Crystal; Symmetry; Case; Theory; Result
mercury cadmium sulfide HgCd2S3; No. 36; temperature: 300; Boltzmann equation in r2SCAN+rVV10; "average κ_L at 300 K (BTE, r2SCAN) 1.24 W/mK; lowest principal lattice thermal conductivity at 300 K from the phonon Boltzmann equation with r2SCAN force constants 1.14 W/mK; ratio of largest to smallest principal lattice thermal conductivity at 300 K from the phonon Boltzmann equation at the r²SCAN level 1.26; r2SCAN BTE mode-averaged phonon linewidth normalized by frequency at 300 K 2.90 %; fractional contribution of intermode tunnelling to κ_ph at T = 300 K from the phonon Boltzmann equation in r2SCAN 10.00 %"
GaAlSe2; P-6m2; -; ensemble Monte Carlo (on r2SCAN's valleys corrected by HSE06); electron drift velocity under an applied field of 20 kV/cm 0.147 10⁷ cm/s
CuInTeS; No. 9; -; HSE06; formation enthalpy -0.5 eV/atom
B1 CaPo; -; -; r2SCAN; "lattice thermal conductivity κ_a at 300 K from r2SCAN BTE calculations 8.04 W/mK; κ_L along b at 300 K (r2SCAN, phonon BTE) 8.04 W/mK; c-axis lattice thermal conductivity at 300 K from the Boltzmann transport equation with r2SCAN 8.04 W/mK; Λ_50 at 300 K (phonon BTE, r2SCAN) 72.0 nm; Tr(κ_L)/3 of the isotopically pure material at 300 K (BTE, r2SCAN functional) 8.06 W/mK; 4ph scattering rate Γ_4ph normalised by the total rate for heat-carrying modes at 300 K (BTE with r2SCAN force constants) 19.8 %"
strontium cadmium phosphide SrCd2P2; No. 164; (0001) surface plane; r2SCAN; γ_surf 0.5 J m⁻²
SbSe2; No. 164; -; r2SCAN+rVV10; bulk modulus B_0 32 GPa
lanthanum iron telluride La2Fe2Te5; No. 36; -; r2SCAN; "largest atom-resolved magnetic moment 3.34 μB; saturation magnetisation μ_0M_s 0.00 T; min(E_non-FM) − E_FM -43 meV per magnetic atom"
yttrium platinum carbide Y6Pt2C; No. 12; -; HSE06; cell volume per atom 25 A^3/atom